{"compound": "polar orthorhombic (Pca21) Hf0.5Zr0.5O2 with Ga on 6.25% of the cation sites and compensating vacancies on 1.56% of the O sites", "system": "lattice-matched to the polar phase's (001) plane under -2% biaxial strain, own minimum-energy orientation, cation disorder from a single Hf15Zr15Ga2O63 SQS", "method": "r2SCAN+rVV10", "remark": "not checked against measurements", "pseudocubic short-axis length [Å]": 4.926, "pseudocubic lattice parameter bpc, with apc ≤ bpc ≤ cpc [Å]": 5.139, "long-axis lattice parameter of the pseudocubic cell [Å]": 5.263}